D022 HfAl₃ (I4/mmm, #139)
functional: RPBE + Boltzmann transport with electron-phonon scattering
remark: the same calculation in r2SCAN missed its lab check on Hall coefficients for a constant mean free path
ordinary weak-field Hall coefficient at 295 K (negative if electron-like) (field along a): 0.173 ×10⁻¹⁰ m³/C
ordinary weak-field Hall coefficient at 295 K (negative if electron-like) (field along c): 1.63 ×10⁻¹⁰ m³/C
ordinary weak-field Hall coefficient at 295 K (negative if electron-like) (averaged over directions): 0.660 ×10⁻¹⁰ m³/C
phonon-limited Hall mobility at 295 K (from the means over directions): 6.3 cm²/(V s)